Calculated properties

According to PBEsol+DMFT, CuW3 (Immm) (using the TiW3 cell parameters) has a largest lasting moment of a d shell in the paramagnet of 0.009 μB, a largest instantaneous moment of a d shell of 0.476 μB and a mass enhancement of the quasiparticles of 1.002.
According to PBEsol+DMFT, Mo3S2Se4 (P3m1) has a largest lasting moment of a d shell in the paramagnet of 0.034 μB and a largest instantaneous moment of a d shell of 1.751 μB.
According to PBEsol+DMFT, Ni2Pd (P2/m) has a largest lasting moment of a d shell in the paramagnet of 0.500 μB, a largest instantaneous moment of a d shell of 1.052 μB and a mass enhancement of the quasiparticles of 2.735.
At the PBEsol+DMFT level, Ir3Co (I4/mmm) (under uniaxial strain of +2% in the [001] direction, other dimensions fixed) shows a largest lasting moment of a d shell in the paramagnet of 0.518 μB, a largest instantaneous moment of a d shell of 1.578 μB and a mass enhancement of the quasiparticles of 1.359.
At the PBEsol+DMFT level, Mn3In2Si (Cmmm) (remark: doubtful: the cells may differ in a second way, such as a distortion that only some of them made, so their differences needn't come from the stated change) shows a largest lasting moment of a d shell in the paramagnet of 3.290 μB and a largest instantaneous moment of a d shell of 3.480 μB.
According to PBEsol+DMFT, HfRh4In2Si (P4/mmm) (-2% (001) biaxial strain) has a largest lasting moment of a d shell in the paramagnet of 0.022 μB, a largest instantaneous moment of a d shell of 1.179 μB and a mass enhancement of the quasiparticles of 1.069.
According to PBEsol+DMFT, Pd5Cu2Sb (I4/mmm) has a largest lasting moment of a d shell in the paramagnet of 0.020 μB, a largest instantaneous moment of a d shell of 0.664 μB and a mass enhancement of the quasiparticles of 1.028.
At the PBEsol+DMFT level, Ni3In2Te2 (C2/m) shows a largest lasting moment of a d shell in the paramagnet of 0.058 μB, a largest instantaneous moment of a d shell of 0.963 μB and a mass enhancement of the quasiparticles of 1.217.